With DFT (PBEsol), we obtain for H2Li2Pt [I4/mmm, no. 139] a phonon contribution to the resistivity at T = 300 K along the best-conducting axis, including spin-orbit effects of 4.30 μΩ cm, a ratio of the largest to the smallest principal resistivity with spin-orbit coupling (SOC) of 21.85, a phonon contribution to the resistivity at 77 K (Ziman formula, spin-orbit effects included) of 1.04 μΩ cm, a temperature coefficient of the phonon-limited resistivity at 300 K with spin-orbit coupling of 0.455 % per K, a Drude electron collision time at 300 K with spin-orbit effects included of 40.8 fs and a PBEsol+SOC intraband plasma frequency of 4.00 eV.
With Boltzmann equation in r2SCAN+U, we obtain for AuCo2NaO4 [P-6m2, no. 187] (temperature: 300) a directionally averaged κ_L at 300 K (BTE, r2SCAN+U) of 39.45 W m-1 K-1.
Calculations on NSbTh [P4/nmm, no. 129] with r2SCAN+rVV10 yield a mean atomic volume of 23.4 Å^3/atom.
Calculations on Bi2Cs2IPt2 [I4/mmm, no. 139] with r2SCAN+rVV10 yield an ω_p,mid/ω_p,min of 7.8.